compound; symmetry; system; functional; maximum over directions of the lattice thermal conductivity (LTC) at 300 K using r²SCAN with a dispersion correction [W/(m·K)]; directionally averaged lattice thermal conductivity κ_l at 300 K for a monoisotopic composition (Peierls–Boltzmann equation, r2SCAN) [W/(m·K)]; 4ph scattering rate Γ_4ph normalised by the total rate for heat-carrying modes at 300 K (BTE with r2SCAN force constants) [%]; mean free path above which phonons carry half of the heat at 300 K (Boltzmann transport, r²SCAN) [nm]; phononic thermal conductivity κ_ph parallel to the crystallographic a axis at 300 K from the BTE at the r2SCAN level [W/(m·K)]; lattice thermal cond. κ_latt ∥ b (T = 300 K, r2SCAN, Boltzmann eq.) [W/(m·K)]
GaSiSe; R3̄m, #166; temperature: 300; r2SCAN+rVV10; 35.5; 26.92; 10.0; 179.7; 35.52; 35.52